rhombohedral Hg6(PF6)Te4F3 (R3, rhombohedral), without spin polarization by r2SCAN -> density 5.38 g/cm3, energy of cohesion 2.64 eV/atom